Computed values

We ran AM05 on rhombohedral TiSi4C5 [R3m, no. 160] and found that its calculated energy gap is 1.04 eV.